At the HSE06 level, B2 IrAl in Pm-3m (+1.5% uniaxial strain along [001]) (remark: doubtful: the average over energy may be far from the value at the Fermi level itself, and can even change the other way) shows a density of states within about 0.2 eV of the Fermi level of 0.164 states/eV per atom.
According to MS-PBEl, NaCl-type HgO (relaxed from I4/mmm) has a density of states within about 0.2 eV of the Fermi level of 0.400 states/eV per atom, a mean Fermi velocity of 3.103 10⁵ m/s and an energy relative to the rocksalt structure of 0.00 meV/atom.